Simulation summary

The reaction O-H* + SiH2(NEt2)2 → O-SiH2(NEt2)* + HNEt2 (first ligand exchange) on amorphous SiO2 with 4.1 OH per nm² (1.45 nm² cell) was studied in r2SCAN+rVV10 (remark: not checked against measurements; one patch of a glass that a learned potential made; the by-product is still bonded), where its reaction energy (from the separated reactants to the adsorbed products, before desorption) equals -1.19 eV and its desorption energy of the gaseous product equals 0.02 eV.
CH2OH(ads) → CHOH(ads) + H(ads) on Si-terminated C54-phase TiSi2(111) was studied in r2SCAN+rVV10//rev-vdW-DF2 (remark: not checked against measurements), where its reaction energy (each species adsorbed separately) equals 0.49 eV.
Within rev-vdW-DF2, CH2C(C)C(C)CO* → CH2C(C)CC* + CO* on Ru(0001) (remark: not checked against measurements) is found to have a reaction energy (each species adsorbed separately) of -0.51 eV.
Within HSE06-D3(BJ)//r2SCAN+rVV10, the reaction O-H* + O-ZnEt* → (O)2Zn* + C2H6 (later ligand exchange; following O-H* + ZnEt2 → O-ZnEt* + C2H6; the grafted Zn is bonded to one O and one OH of the surface) on OH-covered wurtzite ZnO(0001) with 5.6 bridging OH groups per nm² (surface supercell of 1.08 nm²) (remark: not checked against measurements; may be largely strain; the polar slab has an unscreened field) is found to have a reaction energy (to the separated products) of 1.08 eV, a reaction energy (to the adsorbed products, before desorption) of 0.83 eV and a desorption energy of the gaseous product of 0.25 eV.
Within r2SCAN+rVV10//rev-vdW-DF2, the reaction C2H5* → CH3CH* + H* on Si-terminated TaSi2(10-12) (remark: not checked against measurements) is found to have a reaction energy (each species adsorbed separately) of 0.25 eV.
Within rev-vdW-DF2//r2SCAN+rVV10, the reaction MoF6 → MoF5* + F* at a full inhibitor layer of acetic acid (bound by AcOH → C2H3O2* + ½ H2; 7.4 per nm²) on bare W(110) surface (supercell area of 1.48 nm²) (remark: not checked against measurements; the inhibitors move aside, over an unknown barrier) is found to have a reaction energy (from the separated reactants to the adsorbed products) of -0.04 eV.
scission of CH4* into CH3* and H* on the (011) face of PtSi terminated by Si (axes b < a < c) was studied in RPBE//rev-vdW-DF2 (remark: not checked against measurements), where its reaction energy (each species adsorbed separately) equals -0.95 eV.
Within rev-vdW-DF2//r2SCAN+rVV10, the etch step Cl2(g) → Cl (on 1 Ir) + Cl (on 3 Ir) (Cl2 breaking its Cl-Cl bond) on bare Ir(111) (1.02 nm² cell) (remark: not checked against measurements) is found to have a reaction energy (from the separated reactants to the product) of -3.18 eV.
scission of CH3N* into CH3* and N* on γ-TiAl(110) terminated by Al was studied in rev-vdW-DF2 (remark: not checked against measurements), where its reaction energy (each species adsorbed separately) equals -0.57 eV.
Within HSE06-D3(BJ)//r2SCAN+rVV10 with a ωB97M-V cluster correction, the etch step (*Si)GeHCl2 → *SiH + GeCl2(g) (GeCl2 leaving) on Si(111):H (1 H per top Si) (in-plane cell area of 1.15 nm²) (remark: r2SCAN+rVV10 missed its lab check on desorption) is found to have a reaction energy (to the separated products) of 0.94 eV and a desorption energy of the gaseous product of 0.44 eV.
The reaction [C5H7O2]* + Ru(tmm)(CO)3 → [C5H7O2]Ru(tmm)(CO)2* + CO (Ru(tmm)(CO)3 = tricarbonyl(trimethylenemethane)ruthenium) at a full inhibitor layer of acetylacetone (enol) (bound by Hacac + NH2* → C5H7O2* + NH3; 3.4 per nm²), less one molecule per cell, on amorphous Si3N4 surface with 4.3 NH2 nm⁻² and 4.3 NH nm⁻² (supercell area of 1.16 nm²) was studied in optB88-vdW//r2SCAN+rVV10 (remark: not checked against measurements; its edge-sharing tetrahedra may be unusually reactive; one patch of a glass that a learned potential made; the slab has a lower form), where its reaction energy (from the separated reactants to the adsorbed products) equals 0.33 eV and its reaction energy (from the separated reactants to the separated products) equals 0.58 eV.
Within RPBE//r2SCAN+rVV10, the etch step XeF2(g) → F (on 1 W) + XeF (on 3 W) (XeF2 breaking its Xe-F bond) on bare WC(0001), ending in W (0.88 nm² cell) (remark: not checked against measurements) is found to have a reaction energy (from the separated reactants to the product) of -2.21 eV.
the dissociation of adsorbed MoOI3 into adsorbed MoOI2 and I on Mo(321) was studied in rev-vdW-DF2 (remark: this method puts whole depositions too far uphill; a pose with a barely broken bond is lower; a bond is so stretched that an adsorbate may be little more than its pieces), where its reaction energy (each species adsorbed separately) equals -0.93 eV.
loss of one H atom from adsorbed CH3NHC to the surface, forming CH2NHC* and H*, on Si-terminated CoSi2(111) was studied in r2SCAN+rVV10//rev-vdW-DF2 (remark: not checked against measurements), where its reaction energy (each species adsorbed separately) equals -0.05 eV.
The reaction Mo(CO)6 → Mo(CO)5* + CO at a full inhibitor layer of iodoethane (bound by EtI + H* → C2H5* + HI; 4.5 per nm²) on amorphous Al2O3 with 7.2 OH per nm² (1.11 nm² cell) was studied in HSE06-D3(BJ)//r2SCAN+rVV10 (remark: not checked against measurements; one patch of a glass that a learned potential made; the slab has a lower form), where its reaction energy (from the separated reactants to the adsorbed products) equals 1.46 eV and its reaction energy (from the separated reactants to the separated products) equals 1.47 eV.
breakdown of CHCHCHCHC already adsorbed on Al/Rh-terminated RhAl(110) into CHCHCHC* and CH* was studied in rev-vdW-DF2 (remark: not checked against measurements), where its reaction energy (each species adsorbed separately) equals 0.68 eV.